- PbS(111) surface (Fm3̄m), 17.3 Å slab, relaxed in the 1×1 cell, cut between atomic planes 1.73 Å apart, with Pb outermost on one side and S on the other: r²SCAN (remark: may depend on the slab's thickness) work function (on the side cut with Pb outermost) 3.0 eV, work function (on the side cut with S outermost) 6.5 eV
- Co (Fm-3m), (335) surface, unreconstructed, vicinal to (111): PBEsol (remark: not checked against measurements) work function 4.8 eV [lab value: Co (fcc, Fm-3m): work function 5 eV]
- Cu (Fm3̄m), decohesion at a (100) layer of lithium atoms substituting for copper, 3.92 Li per nm² or 1 per 4 primitive cells of the plane, neutral cell, cut between atomic planes 1.79 Å apart, with Li on the relaxed surface after cleaving: r²SCAN work function (of the face with Li) 3.9 eV
- TaN(112̄0) surface (P6̄m2), WC-type structure, 16.1 Å slab, with a stepped cut in a cell of 2.88 × 10.17 Å: r²SCAN (remark: r2SCAN probably overstates the clean faces' magnetism) work function (the lower of its 2 distinct values) 3.4 eV, work function (the higher of its 2 distinct values) 4.4 eV
- NiSi₂(597) surface, fluorite structure, unreconstructed, terrace ending in a whole Si-Ni-Si layer, vicinal to (111), second lowest-energy edge termination in PBEsol at midway chemical potentials, whose least coordinated atom is Si with 5 neighbours, with 1 more Si atom per period than the crystal and its terraces would have: RPBE on rescaled PBEsol geometries (remark: not checked against measurements) work function 4.6 eV
- TiN(153) surface (Fm3̄m), unreconstructed, vicinal to Ti-ended (111), second lowest-energy edge termination in PBEsol at midway chemical potentials, whose least coordinated atom is Ti with 2 neighbours, stoichiometric: r2SCAN+rVV10 on rescaled PBEsol geometries (remark: not checked against measurements; run without spin, though a magnetic state lies lower) work function 3.5 eV [lab value: TiN (Fm-3m): work function 4.7 eV]